Computed values

[HSE06] rutile GeO2 [P42/mnm], Rh on Ge's site: d_min(Rh–O), q = +1 = 1.91 angstrom, off-center distance of the Rh dopant, charge state +1 = 0.00 angstrom, d_min(Rh–O), q = 0 = 1.93 angstrom, off-center distance of the Rh dopant, charge state 0 = 0.00 angstrom, d_min(Rh–O), q = -1 = 1.98 angstrom, off-center distance of the Rh dopant, charge state -1 = 0.00 angstrom
[r²SCAN on r²SCAN+rVV10 geometries] bare θ-TaN(0001), ending in Ta, surface Ta atom (bonded to 3 N, and to 2 Cl of the adsorbate; level with the adsorbate-free surface's top heavy atom) beside reacted MoO2Cl2 (split into ClMo (on Ta), 2 × O (on Ta) and Cl (on Ta)), coverage 1.12 per nm² (remark: the surface is metastable, as it has a lower form; other products may be lower): Ta Bader charge (ground state) = 1.04 e, final-state Bader charge of Ta, including the core-hole charge = 0.49 e
[rev-vdW-DF2] atomic F on the Si/Ti-terminated TiSi(210) surface, axes b < c < a, 1.0 F atoms/nm², most stable site: maximum displacement of the host atoms = 0.39 angstrom, host-lattice strain energy = 0.40 eV
[PBEsol on r²SCAN geometries] hafnium diboride [P6/mmm], Rh incorporated on the Hf sublattice (Rh(Hf)), rich limits set by the pure elements or spontaneous vacancies, ignoring other compounds (remark: not checked against measurements; may not be converged with the cell's size): solution energy of Rh under Hf-rich conditions, relative to bulk Rh = 4.87 eV, solution energy of Rh under B-rich conditions, relative to bulk Rh = 1.63 eV
[PBEsol ΔSCF on r²SCAN+rVV10 geometries] bare Co(0001), C atom (bonded to 2 C and S, and to Co of the surface) of intact adsorbed PhSH, coverage 1.19 per nm² (remark: its lab check passed, but had no case like this; at best metastable, as a reacted form is lower): BE(C 1s) relative to the Fermi edge with single-line experimental calibration = 284.96 eV
[r2SCAN] amorphous In-Ga-Zn oxide (In:Ga:Zn = 1:3:2), O atom (bonded to 1 Ga and 2 Zn; 1.85 Å from the defect) at interstitial H (charge +1; as a hydroxyl; nearest metals Zn at 2.2 Å, Zn at 2.4 Å, In at 2.6 Å, Zn at 2.6 Å and Ga at 2.9 Å) (remark: not checked against measurements; a learned potential made the glass; without the cell's charged background, about 0.2 eV higher per unit of positive charge; with the core hole its sign may differ): O 1s XPS binding energy shift (initial-state approximation) referenced to the mean of all O sites in the defect-free film = 0.35 eV, O 1s BE shift (initial state only, same atom, defective minus pristine) = 0.58 eV
[RPBE on r²SCAN geometries] Zr interstitial in a-W50Si20N30, relaxed from the largest voids, mean over sites (remark: not checked against measurements; a learned potential made the glass; the glass settled further at some sites): solution energy referenced to bulk Zr = -0.94 eV
[PBEsol] (Mg, Nb) co-doped BaZrO3 perovskite (1 Mg and 2 Nb on Zr sites per 8 f.u.), lowest arrangement found, stress-free, space group P4/m (remark: not checked against measurements): softest optical mode frequency at Γ (40 atoms per cell, LO-TO splitting not included) = 45 cm-1, highest long-wavelength optical phonon frequency (40-atom cell, no longitudinal-transverse splitting) = 802 cm-1